Computed values

According to rev-vdW-DF2, the transition state for diffusion of B into the Mo(100) surface (1.3 B atoms/nm², between its most stable site up to 2.15 Å deep and that 2.15 to 4.3 Å deep) has a height of the boron atom over the uppermost atoms of the pristine surface of -3.21 Å, a nearest-neighbor B–Mo distance of 2.12 Å and a net Bader charge of B of -0.78 e.